Calculated properties

| compound | symmetry | case | theory | surface formation energy [J/m2] |
|---|---|---|---|---|
| Sr₅Sn₂P₆ | Pbam, no. 55 | (010) slab, Sr-terminated, with P beneath | r2SCAN+rVV10 | 0.85 |
| UCu₄Ag | F4̄3m, no. 216 | (110) slab, terminated by half a plane of Cu, with UCu₂Ag beneath | r²SCAN | 1.62 |
| Nb₂Se₉ | P1̄, no. 2 | (011̄) slab, terminated by 3 Se, with 2 Se beneath | r2SCAN+rVV10 | 0.16 |
| SrAg₂Al₅ | Immm, no. 71 | (011) slab, terminated by half a plane of Sr, with Al beneath | r²SCAN | 1.03 |
| Ca2Ir3O8 | R-3m | (0001) surface, ending in Ca over 3 O | r²SCAN | 0.88 |
| Ba₂ZnF₆ | Cmce, no. 64 | (001) slab, terminated by half a plane of F, with F beneath | r²SCAN | 0.60 |
| Ru2NbIn | Fm-3m | (100) surface, ending in half a plane of Ru over NbIn | r²SCAN | 2.55 |
| BaLaCuTe₃ | Pnma, no. 62 | (001) slab, Ba-terminated, with Te beneath | r2SCAN+rVV10 | 0.56 |